rhombohedral CrTlO₃ (space group #161) | r2SCAN+U+rVV10 | total magnetic moment per atom: 0.00 μB/atom
RbCaAs (space group P4/nmm) | LDA | total magnetic moment per atom: 0.00 μB/atom
trigonal GaSrNaH₆ (space group #163) | r2SCAN+rVV10 | total magnetic moment per atom: 0.00 μB/atom
orthorhombic ZrNa₂Cs₂Te₄ (space group #21) | r2SCAN+rVV10 | total magnetic moment per atom: 0.00 μB/atom
rhombohedral BiB₃O₆ (space group #146) | HSE06 | total magnetic moment per atom: 0.00 μB/atom
orthorhombic Zn₃HgSe₄ (space group #25) | HSE06 | total magnetic moment per atom: 0.00 μB/atom
cubic CeAgRb₂Cl₆ (space group #225) | r2SCAN+rVV10 (remark: the magnetic order is undecided) | total magnetic moment per atom: 0.10 μB/atom
trigonal CuLi₅I₃Br₃ (space group #157) | r2SCAN+D4 | total magnetic moment per atom: 0.00 μB/atom